ωB97M-V//ωB97X-D3(BJ) run on gas-phase dissociative electron attachment e⁻ + SiF3(dmp) → SiF2(dmp) + F⁻, dmp: 3-dimethylaminopropyl (remark: not checked against measurements) finished: thermochemical threshold energy at 0 K = 3.58 eV
r2SCAN on r2SCAN+rVV10 geometries run on a-InGaZnO4 with OH coverage of 6.9 nm⁻², surface O atom (bonded to Zn and Ga, and to Si of the adsorbate; 0.5 Å below the adsorbate-free surface's top heavy atom) beside intact adsorbed Si(OEt)4, coverage 0.86 per nm² (remark: one small patch, and a learned potential made the glass; the surface is metastable, as it has a lower form; partly dissociated, with a bond stretched by over 18%; a bond of the surface opens) finished: Bader charge of O (ground state) = -1.45 e, Bader charge of O (with the core hole, counting its charge) = -0.87 e
transition-state theory on rev-vdW-DF2//r2SCAN+rVV10 run on bare Cu(111) surface, tetrakis(ethylmethylamido)hafnium adsorbed on a full inhibitor layer of butanethiol (bound by BuSH → C4H9S* + ½ H2; 6.1 per nm²), less one molecule per cell,, 1.48 nm² cell, gas at 10 Pa (remark: not checked against measurements; with estimated vibrations) finished: log10 of the equilibrium fractional coverage by the intact molecule, ignoring reactions (250 °C) = -11.9
r²SCAN run on alpha-Al2O3, N-C pair (N_O–C_Al), charge 0, C1 symmetry, local vibrational mode: the 2nd highest of 3 finished: share of the mode's kinetic energy (on the defect's C) = 0.73, share of the mode's kinetic energy (on an O 1.36 Å from the defect's C, the higher in share of 2 such) = 0.08, share of the mode's kinetic energy (on an O 1.36 Å from the defect's C, the lower in share of 2 such) = 0.07, share of the mode's kinetic energy (on the defect's N) = 0.04, angle of the motion from the c axis (for the defect's C) = 90 degrees
r²SCAN run on monoclinic P21/c ZrO2 with 3.12% cation-site Ba doping and 1.56% of O sites vacant for charge compensation, stress-free, one quasi-random Zr31BaO63 cell (remark: not checked against measurements) finished: mean optical permittivity = 4.83
transition-state theory on HSE06-D3(BJ)//r2SCAN+rVV10 run on amorphous SiO2 with 4.1 OH per nm², reaction O-H* + Mo(NtBu)2(NMe2)2 → O-Mo(NtBu)2(NMe2)* + HNMe2 (Mo(NtBu)2(NMe2)2 = bis(tert-butylimido)bis(dimethylamido)molybdenum) at a full inhibitor layer of acetic acid (bound by AcOH + OH* → C2H3O2* + H2O; 3.4 per nm²), 1.45 nm² cell, gas at 10 Pa (remark: not checked against measurements; an unconfirmed saddle; one patch of a glass that a learned potential made; the separated products may be too high; the slab has a lower form; with estimated vibrations) finished: log10 of the net rate per site in s⁻¹, ignoring competing reactions (150 °C) = -6.6, log10 of the net rate per site in s⁻¹, ignoring competing reactions (250 °C) = -6.5, log10 of the net rate per site in s⁻¹, ignoring competing reactions (350 °C) = -6.4
B2GP-PLYP-D3(BJ)//ωB97X-D3(BJ) run on reaction Ga(OH)3(g) + e⁻ → Ga(OH)2(g) + OH⁻(g) (remark: not checked against measurements) finished: thermochemical threshold energy at 0 K = 2.61 eV
GGA-PBEsol run on diamond-cubic Ge (Fd-3m), Si in an interstitial position (Si_i), charge +2 (remark: from a small supercell, whose images affect the defect strongly; the host's gap nearly or wholly closes in this functional) finished: stretching force constant between Si and Ge (the 4 nearest Ge) = 3.2 eV/Å², stretching force constant between Si and Ge (the 5th to 10th nearest Ge) = 1.4 eV/Å²
r2SCAN with HSE06 band edges run on fluorite CeO2, substitutional P impurity at the O site (P_O), in the growth that favours it most, with chemical potentials relative to the elements of -1.75 eV for P and -3.28 eV for O (remark: an unsure finite-size correction; not checked against measurements) finished: formation energy with Fermi level at valence band top (charge +7) = -13.74 eV, formation energy with Fermi level at valence band top (charge +5) = -8.72 eV, formation energy with Fermi level in mid gap = -1.05 eV
LC-ωPBE-D3(BJ)/SMD//B3LYP-D4 run on reaction in which H2O2 in water oxidizes the germanium–silicon bond of the SiGe model cluster Ge(OH)3-SiH3, 3 further explicit waters, etchant at 1 mol/L, multistep oxidation (remark: this method missed its lab check; ωB97M-V's barriers for Ge and SiGe are far above those from measured etch rates) finished: Gibbs energy barrier at 25 °C (largest rise from the reactants or any minimum reached first) = 118.6 kJ/mol, log10 of the Eyring rate per bond in s⁻¹ (25 °C, 1 mol/L of etchant) = -8.0
LAK on r2SCAN geometries run on amorphous In-Ga-Zn oxide (In:Ga:Zn = 4:2:3), O atom (bonded to 1 In, 1 Ga and 1 Zn; 2.35 Å from the defect) at interstitial H (charge -1; as a hydroxyl; nearest metals Zn at 2.5 Å, In at 2.7 Å, In at 2.7 Å, In at 2.9 Å and Ga at 3.1 Å) (remark: such values missed their lab check; a learned potential made the glass; it may ionize in a larger cell; metals trap two of the electrons, and in HSE06 such forms are almost never as stable as charge +1; the sign means little, as η is near 1) finished: quadrupole coupling C_Q of ¹⁷O = -3.04 MHz
CCSD(T)//ωB97X-D3(BJ) run on the gas-phase dissociative ionization e⁻ + ICN → CI + N⁺ + 2 e⁻, parent molecule: cyanogen iodide finished: thermochemical threshold energy at 0 K = 22.66 eV